DFT results

Crystal; Symmetry; Case; Theory; Result
Cs2Co2PdSe4; Fmmm; -; r2SCAN+rVV10; distance to the next valence band of its spin 0.07 eV
K3YbV2O8; P-3m1; -; r²SCAN; "sizes of spin moments (with spin-orbit coupling, Yb) 0.86 μB; net spin moment (with spin-orbit coupling) 0.91 μB per formula unit"
EuZnSb2; P4/nmm; 151Eu Mössbauer spectrum; r2SCAN+rVV10; "isomer shift against EuF3 (Eu) -10.5 mm/s; quadrupole coupling (Eu) 2.57 mm/s; field gradient Vzz (Eu) 2.04 ×10²¹ V/m²; field gradient's asymmetry (Eu) 0.00"
Li₅In₄; P-3m1; -; r²SCAN; "mean Bader charge (Li) 0.86 e; mean Bader charge (In) -1.07 e"
In3CrF6; R-3; -; r2SCAN+U; magnetic moment 0.3 μB per atom
C₅H₅N₅O; P2₁/c; -; r2SCAN+rVV10; "nearest neighbours (H–N) 1.02 Å; nearest neighbours (C–H) 1.08 Å; nearest neighbours (C–O) 1.25 Å; nearest neighbours (C–N) 1.32 Å"
Li₄CaAs₂; R-3m; -; r²SCAN; "field gradient Vzz (Ca) -0.55 ×10²¹ V/m²; field gradient's asymmetry (Ca) 0.00; quadrupole coupling size (Ca) 0.545 MHz; highest NQR line (Ca) 0.117 MHz; field gradient Vzz (As) 3.11 ×10²¹ V/m²; field gradient's asymmetry (As) 0.00"
SrPtF₆; R-3; -; r2SCAN shifted to the HSE06 gap; "refractive index at long wavelengths 1.57; electronic permittivity 2.47; refractive index at 589 nm 1.59; birefringence at long wavelengths 0.019; birefringence at 589 nm 0.020; Abbe number 52"
Cs3Re4O4(PO4)3; P-43m; -; r2SCAN shifted to the HSE06 gap; "direct absorption at 589 nm 2.9 per μm; efficiency of an ideal solar cell 0.5 μm thick by direct absorption 17.8 %"
Cs₂In₆Ge₃Te₁₄; P-3m1; -; HSE06; theoretical band gap 1.1 eV
La₃Zn₂In₂; C2/m; -; r²SCAN; states at the Fermi level 0.87 per eV per atom
Ca₂PdGa₁₂; P4/mmm; -; r²SCAN; "states at the Fermi level per eV per atom of its element (Ca 3d) 0.26; states at the Fermi level per eV per atom of its element (Pd 4d) 0.071; states at the Fermi level per eV per atom of its element (Ga 4s) 0.040; states at the Fermi level per eV per atom of its element (Ga 4p) 0.21"
BaF4; R-3m; -; HSE06; theoretical band gap 3.1 eV
Mg₂Pt₃Sb; R-3m; -; r²SCAN; "mean Bader charge (Mg) 1.63 e; mean Bader charge (Pt) -1.21 e; mean Bader charge (Sb) 0.38 e"
Ag₂PdAlF₆; P-1; -; r²SCAN; bulk modulus 73 GPa
ScPt₂Au; I-4m2; -; r²SCAN; theoretical band gap 0.0 eV